DFT-r2SCAN gives the (110) surface of Co2ZnGe in P4/mmm (6.0 Å film) a γ_surf of 1.5 J/m^2.
DFT-PBEsol gives trigonal Ru3RhPt2 in P3m1 a min. optical phonon freq. at Γ (imag. as negative) of 41.82 cm-1.
r²SCAN+SOC predicts that neutral antisite Zn on the Bi sublattice (ZnBi) in tetragonal Pd6ZnBi in P4/mmm (32-atom supercell) has a D(E) averaged from about 0.4 eV below to about 0.4 eV above EF of 0.750 states/eV per atom.
HSE06+D3(BJ) predicts that neutral H at an interstitial site (H_{i}) in rhombohedral TaMoS4 in R3m (relative to the pure elements, supercell of 24 atoms) (remark: doubtful: it includes the strain energy of another functional's geometry) has an E_form of -0.7 eV.